According to hybrid DFT (HSE06), orthorhombic Ba4SiGeO8 [Pmn21] (P = 16 GPa) has a calculated E_gap of 6.69 eV.
According to revM06, rhombohedral MgCdTe2 [R3m] has a mean atomic volume of 34.0 Å³ per atom.
At the MACE-MPA-0 (machine-learned potential) level, monoclinic CuCdAlS3 [Cm] (+2% biaxial strain parallel to (001), zero out-of-plane strain) shows a lowest zone-center optical phonon frequency (negative if imaginary) of 60.93 cm⁻¹.
According to hybrid DFT (HSE06), trigonal GaSiO3 [P-31m] has a calculated E_gap of 5.21 eV.